Simulation summary

Compound  Method  Work of separation [J/m²]  Shortest distance across [Å]  Interface dipole [eV]
Fm-3m BaS(100) on F-43m InAs(110)  r2SCAN+rVV10  0.367  2.66  -1.15